{"compound": "(101) surface of α-cristobalite SiO2 with a single-silanol density of 4.9 nm⁻²", "system": "Cl atom (bonded to V; accepting an H bond from O; one of 3 alike) of intact adsorbed VOCl3, coverage 0.61 per nm²", "method": "r2SCAN+rVV10", "Cl-V bond distance [Å]": 2.22, "H···A contact length of the accepted hydrogen bond (D = O) [Å]": 2.51, "height above the topmost non-hydrogen atom of the adsorbate-free surface [Å]": 2.2}